{"compound": "rammelsbergite (nickel diarsenide)", "system": "(001) surface plane, t_film = 3.6 Å", "method": "PBEsol", "workfunction [eV]": 5.1}
{"compound": "TiS2", "space_group": "P-3m1", "method": "LDA", "remark": "doubtful: it includes the strain energy of another functional's geometry", "ΔH_f [eV atom⁻¹]": -1.5, "experiment": "formation enthalpy -407.1 kJ/mol (298 K)"}
{"compound": "hexagonal K6MnO4", "space_group": "No. 186", "system": "iron atom occupying a manganese lattice site (FeMn), 1 in every 4 substituted", "method": "PBEsol", "unit-cell edge length a [angstrom]": 8.557, "c [angstrom]": 6.502, "average bond length at the dopant site (4 nearest neighbors) [angstrom]": 1.908, "change in average atomic volume [%]": 1.196}
{"compound": "trigonal In2GaAl3N6", "space_group": "No. 156", "system": "mercury atom occupying an aluminum lattice site (HgAl) (site 2 of 3), 1 in every 9 substituted", "method": "r2SCAN", "remark": "doubtful: the moment doesn't fit the electron count, so bands are partly filled on this k-mesh", "calculated maximum bandgap in the neighbourhood of the Fermi energy [eV]": 1.278, "calculated energy gap between occupied and unoccupied states [eV]": 0.000}
{"compound": "orthorhombic GaAl2As3", "space_group": "No. 71", "method": "PBEsol", "unit-cell edge length a [angstrom]": 3.747, "b [angstrom]": 5.263, "c [angstrom]": 11.21, "crystal density [g/cm3]": 5.233, "mean nearest-neighbor separation [angstrom]": 2.622, "shortest nearest-neighbor distance [angstrom]": 2.617}
{"compound": "α-cristobalite silicon dioxide", "space_group": "No. 92", "method": "HSE06@PBE", "calculated band gap E_g [eV]": 7.3, "experiment": "SiO2 (α-quartz, P3121): band gap 8.9 eV"}
{"compound": "Heusler TiRu2Al", "space_group": "Fm-3m", "method": "r²SCAN+SOC", "D(E) averaged from about 0.2 eV below to about 0.2 eV above E_F [states/eV per atom]": 0.836, "Fermi-surface average of v_F [10⁵ m/s]": 3.390}
{"compound": "tetragonal LaB12Pb", "space_group": "No. 123", "system": "neutral boron monovacancy (VB) (site 2 of 3), 28-site supercell, all Δμ = 0 relative to the elemental phases", "method": "PBEsol", "energy of formation [eV]": 3.4}
{"compound": "ZnGePAs", "space_group": "R3m", "system": "(11-20) surface, 7.8 Å film", "method": "PET-MAD-S 1.6 (machine-learned potential)", "γ_surf [J/m²]": 0.8}
{"compound": "monoclinic Sc5InN6", "space_group": "No. 12", "system": "(100) surface plane, t_film = 9.6 Å", "method": "r2SCAN", "mean nearest-neighbor separation [angstrom]": 2.124, "geometric slab thickness excluding atomic radii [angstrom]": 7.933, "shortest nearest-neighbor distance [angstrom]": 2.098}
{"compound": "trigonal ordered Cd0.5Hg0.5S0.5Te0.5", "space_group": "No. 156", "system": "(11-20) surface plane, t_film = 4.4 Å", "method": "PW91", "remark": "doubtful: it includes the strain energy of another functional's geometry", "γ_surf [J/m²]": 0.1}
{"compound": "GeSb2S2Te2", "space_group": "R3m", "system": "sheet, 2 layers", "method": "HSEsol", "remark": "doubtful: the step to a band edge, which was taken from another method's bands, may not hold here", "calculated band gap E_g [eV]": 0.2}
{"compound": "orthorhombic Bi2Se3 (bismuth triselenide)", "space_group": "No. 62", "system": "(010) surface plane, t_film = 6.2 Å", "method": "HSE06@PBE", "ionization potential (IP) [eV]": 5.3}
{"compound": "P (phosphorus)", "system": "substitutional antimony dopant (SbP) in a sheet, with 5.56% antimony", "method": "r2SCAN", "thickness excluding van der Waals radii [angstrom]": 1.633, "average bond length at the dopant site (3 nearest neighbors) [angstrom]": 2.543, "ΔA_atom/A_atom [%]": 2.663}
{"compound": "zinc blende cadmium selenide", "space_group": "No. 216", "system": "(110) surface plane, t_film = 11.0 Å", "method": "HSE06@PBE", "calculated band gap E_g [eV]": 1.9, "experiment": "bulk CdSe (zincblende, F-43m): band gap 1.7 eV (300 K)"}
{"compound": "sinoite (disilicon dinitride oxide)", "method": "PBE+D3", "calculated band gap E_g [eV]": 5.1}
{"compound": "hexagonal Na2ZnTaO4", "space_group": "No. 187", "system": "neutral sodium antisite on the zinc site (NaZn), 32 atoms per supercell", "method": "PBEsol", "D(E) averaged from about 0.4 eV below to about 0.4 eV above E_F [states/eV per atom]": 0.102}
{"compound": "orthorhombic ordered Sn0.25Ge0.25Si0.5O2", "space_group": "No. 35", "system": "neutral oxygen monovacancy (VO) (next to 1 Ge and 2 Si), 24 atoms per supercell", "method": "PBEsol", "mean radial shift ⟨Δr⟩ of the defect's first neighbours (negative if inward) [angstrom]": 0.006, "maximum host-atom displacement [angstrom]": 0.537}
{"compound": "CdMg3S3Te", "space_group": "P3m1", "system": "neutral Te vacancy, 32-atom cell, from the pure elements", "method": "PBEsol", "energy of formation [eV]": 2.5}
{"compound": "Zn2SSe", "space_group": "R3m", "system": "neutral S interstitial, 28-atom cell, from the pure elements", "method": "PBEsol", "energy of formation [eV]": 1.8}
{"compound": "trigonal In2BAs3", "space_group": "No. 156", "system": "(11-20) surface plane, t_film = 6.1 Å", "method": "PBEsol", "remark": "doubtful: it includes the strain energy of another functional's geometry", "γ_surf [J/m²]": 0.2}
{"compound": "monoclinic NbP2 (niobium diphosphide)", "space_group": "No. 12", "method": "LDA", "remark": "doubtful: it includes the strain energy of another functional's geometry", "ΔH_f [eV atom⁻¹]": -0.8}
{"compound": "cubic ordered Al0.75In0.25N", "space_group": "No. 215", "method": "r2SCAN", "calculated band gap E_g [eV]": 3.0}
{"compound": "tetragonal ZnLa2O4", "space_group": "No. 139", "method": "PBE+D3+U", "conduction-band effective mass [m₀]": 0.58}
{"compound": "trigonal TaWSe2Te2", "space_group": "No. 156", "system": "bromine atom occupying a selenium lattice site (BrSe) (next to 3 Ta), doped at 1 in 8, biaxially strained by +2% in the (0001) plane", "method": "rev-vdW-DF2", "substitution energy [eV]": -0.6}
{"compound": "orthorhombic PdPt2Ni", "space_group": "No. 47", "system": "(110) surface plane, t_film = 8.9 Å", "method": "PBE", "workfunction [eV]": 5.4}
{"compound": "orthorhombic Ta2W2Mo", "space_group": "No. 42", "method": "EAM (force field)", "shear modulus (VRH average) [GPa]": 105.7, "modulus of elasticity (Hill average) [GPa]": 278.0, "Voigt-Reuss-Hill Poisson ratio ν_VRH": 0.315, "aggregate compressional wave velocity V_P [km/s]": 4.862, "speed of sound (shear waves, polycrystal) [km/s]": 2.529, "Debye temperature from elastic constants [K]": 330.4}
{"compound": "zinc blende Si0.5Ge0.5", "system": "(110) surface plane, 7.9-Å-thick slab passivated with hydrogen", "method": "PBE0@PBE", "electron affinity (EA) [eV]": 2.7}
{"compound": "rhombohedral B4N3P", "space_group": "No. 166", "method": "LDA", "calculated minimum direct band gap [eV]": 2.633}
{"compound": "orthorhombic ordered Cd0.5Mg0.25Zn0.25S0.5Se0.5", "space_group": "No. 42", "method": "r2SCAN", "remark": "doubtful: it includes the strain energy of another functional's geometry", "mixing enthalpy with respect to Pmm2 CdZnSSe and Pmm2 CdMgSSe [meV/atom]": 0.937}
{"compound": "GaAl5N6", "space_group": "R3", "system": "Mg substituting for Al (site 3 of 3), 1 in 20", "method": "PBE", "total magnetization of the cell [μB]": 0.919, "maximum site-projected spin moment [μB]": 0.082}
{"compound": "KLaTi2O6", "space_group": "Amm2", "method": "PBE", "calculated band gap E_g [eV]": 2.1}